the gas-phase reaction Si2H6 → SiH3SiH + H2 was studied in PBE0-D3(BJ) (remark: not checked against measurements), where its reaction enthalpy at 298 K equals 245.8 kJ/mol and its entropy of reaction at 298 K and 1 bar equals 142 J/(mol K). the gas-phase oxidative addition MoCp(CO)(NO) + SiH2Cl2 → Mo(SiH2Cl)CpCl(CO)(NO) was studied in r2SCAN-D4//ωB97X-D3(BJ) (ωB97X-V for some structures) (remark: the same calculation in ωB97M-V missed its lab check on transition metals' reaction enthalpies), where its enthalpy of reaction at 298 K equals -113.1 kJ/mol. the gas-phase reaction Al(CH3CH(CH2)CH3)I2 → AlI2 + CH3CH(CH2)CH3 was studied in optB88-vdW//PBE0-D3(BJ) (remark: not checked against measurements), where its reaction enthalpy at 298 K equals 292.9 kJ/mol. Within PBE0-D3(BJ)//ωB97X-D3(BJ), the gas-phase reaction Hf(CH3)2Cp2 + cyclo[OSiH2OSiH2OSiH2OSiH2] → Hf(OSiH2OSiH2OSiH2OSiH2CH3)(CH3)Cp2 (second reactant: a molecular model of a siloxane ring of four Si; surface modeled: silica) (remark: not checked against measurements) is found to have an enthalpy of reaction at 298 K of -100.1 kJ/mol. the gas-phase reaction Br2 → 2 Br was studied in ωB97M-V//PBE0-D3(BJ) (remark: not checked against measurements), where its reaction enthalpy at 298 K equals 173.9 kJ/mol. the gas-phase reaction Al(CH3)3 + Si(OH)(OSiH3)3 → Al(OSi(OSiH3)3)(CH3)2 + CH4 (second reactant: a molecular model of a lone silanol; surface modeled: silica) was studied in ωB97M-V//ωB97X-D3(BJ) (remark: not checked against measurements; the new group bends back onto the metal, which a surface may not allow), where its enthalpy of reaction at 298 K equals -180.0 kJ/mol, its Gibbs free energy change for the reaction at 100 °C and 1 bar equals -153.8 kJ/mol, its Gibbs free energy change for the reaction at 200 °C and 1 bar equals -147.4 kJ/mol, its Gibbs free energy change for the reaction at 300 °C and 1 bar equals -140.9 kJ/mol and its Gibbs free energy change for the reaction at 400 °C and 1 bar equals -134.4 kJ/mol. the gas-phase reaction AlH2(acac) → AlH(acac) + H (acac: acetylacetonate) was studied in ωB97M(2)//PBE0-D3(BJ) (remark: not checked against measurements), where its reaction enthalpy at 298 K equals 348.0 kJ/mol. the gas-phase reaction IrCl3 + SiH4 → IrHCl2 + SiH3Cl was studied in CCSD(T)//PBE0-D3(BJ) (remark: not checked against measurements; the program warned about an electronic state), where its reaction enthalpy at 298 K equals -99.6 kJ/mol. the gas-phase reaction CH2CCCCH2 → CH2CCCCH + H was studied in ωB97M(2)//PBE0-D3(BJ), where its reaction enthalpy at 298 K equals 333.1 kJ/mol. the gas-phase reaction V(OEt)4 → VH(OEt)3 + MeCHO was studied in ωB97M-V//PBE0-D3(BJ) (remark: not checked against measurements), where its reaction enthalpy at 298 K equals 189.0 kJ/mol, its ΔG (298 K, 1 bar) equals 134 kJ/mol, its ΔG (500 K, 1 bar) equals 95 kJ/mol and its ΔG (700 K, 1 bar) equals 56 kJ/mol. Within r2SCAN-D4//ωB97X-D3(BJ), the gas-phase oxidative addition CoCp(CO) + N2H4 → Co(NH2)2Cp(CO) (remark: the same calculation in ωB97M-V missed its lab check on transition metals' reaction enthalpies) is found to have an enthalpy of reaction at 298 K of -92.4 kJ/mol. Within PW6B95-D3(BJ)//ωB97X-D3(BJ), the gas-phase reaction TiCl4 + Si(CH3)(OSiH3)3 → Ti(CH3)Cl3 + SiCl(OSiH3)3 (second reactant: a molecular model of a methyl; surface modeled: a low-k organosilicate) (remark: not checked against measurements) is found to have an enthalpy of reaction at 298 K of 67.6 kJ/mol. the gas-phase formation of In(C2H5)(CH3)2 and Al(C2H5)2(CH3) from In(CH3)3 and Al(C2H5)3 via ligand exchange was studied in ωB97M-V//ωB97X-D3(BJ) (remark: not checked against measurements), where its enthalpy of reaction at 298 K equals -2.0 kJ/mol, its Gibbs free energy change for the reaction at 100 °C and 1 bar equals -7.0 kJ/mol, its Gibbs free energy change for the reaction at 200 °C and 1 bar equals -8.5 kJ/mol, its Gibbs free energy change for the reaction at 300 °C and 1 bar equals -9.9 kJ/mol and its Gibbs free energy change for the reaction at 400 °C and 1 bar equals -11.4 kJ/mol. the gas-phase reaction SiCl3(CH2CH2CH3) + Si(OH)2(OSiH3)2 → Si(OH)(OSiH3)2(OSiCl2(CH2CH2CH3)) + HCl (second reactant: a molecular model of a geminal silanol; surface modeled: silica) was studied in PW6B95-D3(BJ)//ωB97X-D3(BJ) (remark: not checked against measurements), where its enthalpy of reaction at 298 K equals -47.0 kJ/mol. the gas-phase formation of RuClF4 and AlCl2F from RuF5 and AlCl3 via ligand exchange was studied in r2SCAN-D4//ωB97X-D3(BJ) (remark: not checked against measurements), where its enthalpy of reaction at 298 K equals -81.7 kJ/mol. the gas-phase reaction ReO3Me + H2O → ReO3(OH) + CH4 was studied in PBE0-D3(BJ) (remark: not checked against measurements), where its reaction enthalpy at 298 K equals -48.5 kJ/mol and its entropy of reaction at 298 K and 1 bar equals 1 J/(mol K). Within CCSD(T)//PBE0-D3(BJ), the gas-phase reaction IrCl(PF3)2 + SiH4 → IrH(PF3)2 + SiH3Cl (remark: not checked against measurements) is found to have a reaction enthalpy at 298 K of 48.1 kJ/mol. the gas-phase reaction Ni(dmap)2 + HF → NiF(dmap) + Hdmap (dmap: 1-dimethylamino-2-propoxo) was studied in ωB97M(2)//PBE0-D3(BJ) (remark: not checked against measurements; far from the other functionals; a ground state's spin is unsure), where its reaction enthalpy at 298 K equals 113.0 kJ/mol. the gas-phase reaction SiHF3 → SiF3 + H was studied in optB88-vdW//PBE0-D3(BJ) (remark: not checked against measurements), where its reaction enthalpy at 298 K equals 402.7 kJ/mol. the gas-phase reaction Al(C2H5)2I → Al(C2H5)2 + I was studied in optB88-vdW//PBE0-D3(BJ) (remark: not checked against measurements), where its reaction enthalpy at 298 K equals 344.8 kJ/mol. Within ωB97M-V//PBE0-D3(BJ) in PySCF, the gas-phase reaction SiFI3 → SiFI2 + I is found to have a reaction enthalpy at 298 K of 281.9 kJ/mol. the gas-phase reaction Nb(NtBu)(NEt2)3 + H2 → Nb(NtBu)H(NEt2)2 + HNEt2 was studied in PBE0-D3(BJ) (remark: not checked against measurements), where its reaction enthalpy at 298 K equals 73.4 kJ/mol and its entropy of reaction at 298 K and 1 bar equals 68 J/(mol K). the gas-phase reaction Pt(CH3)2(CO)2 → Pt(CO)2 + C2H6 was studied in r2SCAN-D4//PBE0-D3(BJ) (remark: not checked against measurements), where its reaction enthalpy at 298 K equals 4.8 kJ/mol. Within r2SCAN-D4//PBE0-D3(BJ), the gas-phase reaction IrF5 + H2 → IrHF4 + HF (remark: not checked against measurements; spin-orbit coupling is treated only roughly; a ground state's spin is unsure) is found to have a reaction enthalpy at 298 K of -141.5 kJ/mol. the gas-phase reaction HCl + Si(O)(OSiH3)2 → SiCl(OH)(OSiH3)2 (second reactant: a molecular model of a silanone, which is an Si=O; surface modeled: silica) was studied in r2SCAN-D4//ωB97X-D3(BJ) (remark: not checked against measurements), where its enthalpy of reaction at 298 K equals -283.4 kJ/mol. Within CCSD(T)//PBE0-D3(BJ), the gas-phase reaction AlH2(NiPr2) → AlH + HNiPr2 (remark: not checked against measurements) is found to have a reaction enthalpy at 298 K of 200.0 kJ/mol. the gas-phase reaction Ga(Me-amd) + H2O → Ga(OH) + HMe-amd (Me-amd: N,N'-dimethylacetamidinato) was studied in r2SCAN-D4//PBE0-D3(BJ) (remark: not checked against measurements), where its reaction enthalpy at 298 K equals -6.2 kJ/mol. the gas-phase protolysis Mo(CH2CHCH2)Cp(CO)2 + HCOOH → Mo(HCOO)Cp(CO)2 + CH3CHCH2 was studied in ωB97M-V//ωB97X-D3(BJ) (remark: this method missed its lab check on transition metals' reaction enthalpies), where its enthalpy of reaction at 298 K equals -15.1 kJ/mol, its Gibbs free energy change for the reaction at 100 °C and 1 bar equals -21.2 kJ/mol, its Gibbs free energy change for the reaction at 200 °C and 1 bar equals -22.8 kJ/mol, its Gibbs free energy change for the reaction at 300 °C and 1 bar equals -24.5 kJ/mol and its Gibbs free energy change for the reaction at 400 °C and 1 bar equals -26.2 kJ/mol. the gas-phase oxidative addition Ru(PhEt) + CH3OH → RuH(CH3O)(PhEt) (PhEt: ethylbenzene) was studied in PBE0-D3(BJ)//ωB97X-D3(BJ) (ωB97X-V for some structures) (remark: the same calculation in ωB97M-V missed its lab check on transition metals' reaction enthalpies), where its enthalpy of reaction at 298 K equals -152.2 kJ/mol. the gas-phase reaction AlH2(NHMe) → AlH3 + HN=CH2 was studied in r2SCAN-D4//PBE0-D3(BJ) (remark: not checked against measurements), where its reaction enthalpy at 298 K equals 214.9 kJ/mol. Within CCSD(T)//ωB97X-D3(BJ), the gas-phase formation of SiHCl2CH2CH3 and ZnH(C2H5) from SiH2Cl2 and Zn(C2H5)2 via ligand exchange (remark: not checked against measurements) is found to have an enthalpy of reaction at 298 K of -32.8 kJ/mol. Within PBE0-D3(BJ)//ωB97X-D3(BJ), the gas-phase oxidative addition Rh(acac)(CO) + SiH2Cl2 → RhH(SiHCl2)(acac)(CO) (acac: acetylacetonate) (remark: the same calculation in ωB97M-V missed its lab check on transition metals' reaction enthalpies) is found to have an enthalpy of reaction at 298 K of -186.4 kJ/mol.